DFT results

Crystal  Symmetry  Functional  Result
Li2TlGaTe4  I-4  PBEsol+D3(BJ)  theoretical band gap 1.00 eV
Tl₂LiYI₆  Fm3̄m  GGA-PBEsol  formation energy -1.15 eV per atom